The (110) surface of MgFeIr2 (Fm-3m) (8.5 Å film) was studied in DFT-LDA, where its density of states within about 0.2 eV of the Fermi energy equals 0.975 states/eV per atom, its degree of spin polarisation around E$_F$ equals 13.54 % and its maximum site-projected spin moment equals 2.844 Bohr magnetons.
A neutral Sc vacancy defect in Sc$_4$BiSb$_2$ (I$\bar{4}$2d, #122) (28-atom cell, from the pure elements) was studied in HSE06 hybrid DFT (remark: doubtful: it includes the strain energy of another functional's geometry), where its defect formation enthalpy ΔH$_f$ equals 0.89 eV.
Within r2SCAN meta-GGA, a Nb$_4$Au(001) slab (C2/m, #12) (21.7 Å film) is found to have an E$_{surf}$ of 2.20 J/m².
a CaAs$_2$(001) slab (Pnma, #62) (15.5 Å film) was studied in HISS, where its theoretical band gap equals 0.00 eV.
The (100) surface of MgLaPd2Al (P4/nmm) (12.8 Å film) was studied in WC (remark: doubtful: it includes the strain energy of another functional's geometry), where its E$_{surf}$ equals 1.20 J/m².
Within HSEsol, Ba2AgCu (Pmc21) is found to have a density of states within about 0.4 eV of the Fermi energy of 0.582 states/eV per atom.
Within HSE06 hybrid DFT, a P atom occupying a C lattice site (next to 1 Cr and 5 Ti) in CrTi$_3$C$_2$N$_2$ (P4mm, #99) (1 in 8) is found to have a density of states within about 0.4 eV of the Fermi energy of 0.173 states/eV per atom, a degree of spin polarisation around E$_F$ of -5.92 %, a total spin moment m$_s$ of the cell of 0.159 Bohr magnetons and a maximum site-projected spin moment of 2.523 Bohr magnetons.
Within HSEsol+SOC, a K$_4$ThO$_4$(010) slab (C2/m, #12) (5.6 Å film) is found to have a VBM depth below vacuum of 2.85 eV.
an YZn$_2$Ga$_2$(100) slab (P4/nmm, #129) (4.1 Å film) was studied in r2SCAN+SOC (remark: doubtful), where its density of states within about 0.2 eV of the Fermi energy equals 0.390 states/eV per atom.
A neutral Al vacancy defect in Ta$_2$Co$_2$AlSb (I$\bar{4}$2d, #122) (24-atom cell, from the pure elements) was studied in DFT (PBEsol), where its defect formation enthalpy ΔH$_f$ equals 5.14 eV.
Sn$_3$Ge$_2$Si (I$\bar{4}$m2, #119) was studied in HSE06 hybrid DFT, where its electron effective mass m* equals 0.02 m_0.
Within r2SCAN meta-GGA, a (100) slab of SrO$_2$ (about 10 Å thick, with S for the outermost O) is found to have a VBM depth below vacuum of 5.48 eV.
Within DFT (PBEsol), neutral O in an interstitial position in HfTa$_5$Mo$_6$ (Immm, #71) (24-atom cell) is found to have a density of states within about 0.4 eV of the Fermi energy of 0.724 states/eV per atom.
Within r2SCAN meta-GGA, a neutral Cd vacancy (site 3 of 3) in Cd3ZnSe2Te2 (Pmm2) (32-atom cell, from the pure elements) is found to have a defect formation enthalpy ΔH$_f$ of 2.80 eV.
Within optB88-vdW, a (11$\bar{2}$0) slab of LaIrZn (about 11 Å thick, with Co for the outermost Ir) is found to have an E$_{vac}$ − E$_F$ of 2.81 eV.
Within r2SCAN meta-GGA, a MgNiSn$_2$(100) slab (Cmmm, #65) (11.5 Å film) is found to have a density of states within about 0.2 eV of the Fermi energy of 0.499 states/eV per atom.
Within r2SCAN meta-GGA, a Zn atom occupying a B lattice site (site 1 of 2) in GaAlBP$_3$ (P3m1, #156) (1 in 6) is found to have a theoretical maximum gap around the Fermi energy of 1.090 eV and a theoretical electronic gap between occupied and empty levels of 0.000 eV.
A (11$\bar{2}$0) slab of Zr$_3$O (about 11 Å thick, with Hf for the outermost Zr) was studied in MVS, where its density of states within about 0.2 eV of the Fermi energy equals 0.632 states/eV per atom.
Within SOGGA, Fe$_4$Pd$_4$Ni (I4/mmm, #139) is found to have a density of states within about 0.2 eV of the Fermi energy of 0.984 states/eV per atom, a degree of spin polarisation around E$_F$ of -69.30 % and a maximum site-projected spin moment of 2.921 Bohr magnetons.
Within DFT (PBEsol), a (100) film of Fe2RhAu (about 8 Å thick ({110} on the underlying tetragonal axes), with Zn for the outermost Au) is found to have an average nearest-neighbor distance ⟨d$_{NN}$⟩ of 2.538 Å, a vertical distance between the top and bottom atoms of 5.634 Å and a minimum distance d$_{min}$ from a substitution site to any atom in the rest of the slab of 2.573 Å.
Within r2SCAN meta-GGA, V$_5$Se$_3$S (Cm, #8) is found to have a density of 6.270 g/cc, an average nearest-neighbor distance ⟨d$_{NN}$⟩ of 2.425 Å, a unit cell dimension a of 12.91 Å, a cell parameter along the b axis of 3.290 Å, a length of lattice vector c of 9.080 Å and an interaxial angle β in the conventional cell of 134.0 degrees.
Ba9LaAu4Bi2 (C2/m) (middle pair) was studied in r2SCAN+SOC (remark: doubtful: it includes the strain energy of another functional's geometry), where its binding energy E$_b$ of the defect pair (negative for attraction) equals 0.045 eV.
Within vdW-DF2, a (10$\bar{1}$0) slab of SrLa$_2$Cu$_6$ (about 13 Å thick ({11-20} on the underlying hexagonal axes)) is found to have an E$_{vac}$ − E$_F$ of 3.75 eV.
Within DFT (PBEsol), Sr$_3$PdP$_4$ (Immm, #71) is found to have a minimum optical phonon frequency ω$_{min}$ at the Γ point (imaginary modes negative) of 79.15 1/cm.
Within HSE06 hybrid DFT, a neutral Sc vacancy defect (6-fold site) in Sc$_3$Ni$_4$Ge$_4$ (Immm, #71) (33-atom cell) (remark: doubtful: the average over energy may be far from the value at the Fermi level itself, and can even change the other way) is found to have a density of states within about 0.4 eV of the Fermi energy of 0.359 states/eV per atom.
Within HSE06 hybrid DFT, a ScCuSSe(100) slab (C2/m, #12) (18.6 Å film) is found to have an average nearest-neighbor distance ⟨d$_{NN}$⟩ of 2.396 Å, a film thickness measured between the outermost atomic centers of 16.75 Å and a closest atom–atom distance of 2.246 Å.
WHf$_2$S$_6$ (P$\bar{3}$1m, #162) was studied in PET-OMat-S (machine-learned potential), where its Voigt–Reuss–Hill shear modulus equals 56.79 GPa, its E$_{VRH}$ equals 144.0 GPa, its elastic stiffness coefficient c$_{11}$ equals 171.7 GPa, its elastic stiffness coefficient c$_{12}$ equals 71.50 GPa, its elastic stiffness coefficient c$_{13}$ equals 76.00 GPa and its elastic stiffness coefficient c$_{33}$ equals 143.7 GPa.
A Na atom occupying a Pb lattice site (next to 1 S and 5 Te) in Pb$_6$STe$_5$ (P$\bar{1}$, #2) (1 in 12) was studied in DFT-LDA (remark: doubtful: it includes the strain energy of another functional's geometry), where its energy of substitution equals -0.51 eV.
Within rVV10, A15 Nb$_3$Pb is found to have a density of states within about 0.4 eV of the Fermi energy of 1.216 states/eV per atom.
Within HSE06 hybrid DFT, a ZrNb$_2$C$_2$(100) slab (Immm, #71) (9.7 Å film) is found to have an E$_{vac}$ − E$_F$ of 3.38 eV.
Pt$_4$S$_3$Se$_3$Te$_2$ (P1, #1) was studied in vdW-DF, where its density of states within about 0.4 eV of the Fermi energy equals 0.292 states/eV per atom.
Within r2SCAN+D3(BJ)-ATM, a neutral Al vacancy (9-fold site) in Ca3Al4Sn2 (P31m) (54-atom cell, from the pure elements) is found to have a defect formation enthalpy ΔH$_f$ of 1.02 eV.